First-principles data

## Ge$_4$SO$_7$ (space group R3)
DFT (PBEsol) results
remark: doubtful
hole mass (harmonic mean over directions): 1.337 m_e

## CIN (space group R3m)
HSE06+D3 results
remark: doubtful
hole mass (harmonic mean over directions): 2.038 m_e

## β-oxygen, -2% biaxial strain in the (0001) plane
rVV10 results
remark: doubtful
hole mass (harmonic mean over directions): 3.884 m_e

## C2H6S2 (space group P212121)
r2SCAN+D3(BJ) results
hole mass (harmonic mean over directions): 3.635 m_e

## Pb$_2$H$_2$Cl$_4$ (space group P2$_1$/c)
DFT-LDA results
hole mass (harmonic mean over directions): 0.915 m_e

## Sn2BiNbO6 (space group R3)
r2SCAN+rVV10 results
hole mass (harmonic mean over directions): 0.597 m_e

## N2O (space group Pnma), +2.25% shear strain between [001] and [100]
r2SCAN+D3(BJ) results
remark: doubtful
hole mass (harmonic mean over directions): 3.447 m_e

## CsBiSSe (space group R3m), -1.6% biaxial strain in the (0001) plane
DFT-LDA results
remark: doubtful
hole mass (harmonic mean over directions): 0.588 m_e

## Tl$_4$MnSnF$_{12}$ (space group R$\bar{3}$m)
DFT (PBEsol) results
hole mass (harmonic mean over directions): 2.455 m_e
largest spin moment on one atom: 2.678 μB

## Zn$_7$S$_3$Se$_4$ (space group Imm2), -1% biaxial strain in the (001) plane
DFT (PBEsol) results
hole mass (harmonic mean over directions): 0.299 m_e
energy relative to the unstrained cell: 1.245 meV/atom
mean in-plane stress, positive in tension: -0.876 GPa

## RbMgCrCl$_6$ (space group P312)
r2SCAN meta-GGA results
remark: doubtful: two programs disagree under PBEsol
hole mass (harmonic mean over directions): 6.268 m_e

## HfAl2F8 (space group C2/m), -1% biaxial strain in the (010) plane
TM results
hole mass (harmonic mean over directions): 1.969 m_e